Computed values

## GeO2 on Ge(001), Ge atom (bonded to 3 Ge at 2.49 to 2.50 Å; 3.9 Å from the defect's centre; 0.6 Å into the Ge from the interface) at interstitial H (charge -1; 2.6 Å into the amorphous GeO2 from the interface) in a stack
HSE06 ΔSCF results
remark: atoms' shifts narrowly missed their lab check; one small model of the interface; atoms move off their sites; the H stays a proton, with its electrons on the stack's own atoms
Ge 2p core-level shift relative to the mean binding energy inside defect-free Ge: -1.08 eV

## Ge (germanium), Ga–O defect pair (Ga_Ge–O_i), at the measured lattice, charge -1, atom: Ge with 1 O at 1.81 Å, 1 Ga at 2.41 Å and 2 Ge at 2.42 Å, 1.8 Å from the defect
PBEsol ΔSCF on r2SCAN geometries results
remark: such values missed their lab check; one k-point can split like atoms by about 0.3 eV; it made Ge-O's shifts about four times too small
Ge 2p core-level binding energy shift from the defect-free crystal: -0.32 eV